First-principles data

[PBEsol] orthorhombic SnCu2ZrHfSiP2 (space group No. 25), m/n superlattice, m = 1, n = 1: formation energy = -0.64 eV/atom
[HSE06] Cu2InGaO4 (space group R-3m), 1 + 1 superlattice: formation energy = -1.27 eV/atom
[PET-MAD-S 1.6 (machine-learned potential)] WC-type MoN: formation energy = -0.44 eV/atom; vs experiment: MoN (phase not stated): formation enthalpy = -17 kcal/mol
[LAK] orthorhombic niobium molybdenum arsenide NbMoAs2 (space group No. 44), m/n superlattice, m = 1, n = 1: formation energy = -0.44 eV/atom
[PBEsol] orthorhombic intermetallic Ti4Ni3Pt3 (space group No. 38), m/n superlattice, m = 1, n = 1: formation energy = -0.68 eV/atom
[r2SCAN] GdInO3 (space group P-3m1), 2 + 2 superlattice: formation energy = -2.70 eV/atom
[MACE-MPA-0 (machine-learned potential)] orthorhombic CoRuIrMgC (space group No. 47), m/n superlattice, m = 1, n = 1: formation energy = -0.07 eV/atom
[PET-OMat-S (machine-learned potential)] hexagonal magnesium chromium molybdenum nitride Mg2CrMoN4 (space group No. 187), m/n superlattice, m = 1, n = 1: formation energy = -0.83 eV/atom
[LDA] Zr4SiGe (space group P4/nbm), 1 + 1 superlattice (remark: doubtful: it includes the strain energy of another functional's geometry): formation energy = -0.81 eV/atom
[PET-OMat-S (machine-learned potential)] orthorhombic intermetallic Ag2CuNi (space group No. 65), m/n superlattice, m = 1, n = 1: formation energy = 0.13 eV/atom
[PET-OMat-S (machine-learned potential)] monoclinic CoVSiGe (space group No. 11), m/n superlattice, m = 2, n = 2: formation energy = -0.30 eV/atom
[MACE-MPA-0 (machine-learned potential)] orthorhombic MgCaEuPAs (space group No. 36): formation energy = -1.08 eV/atom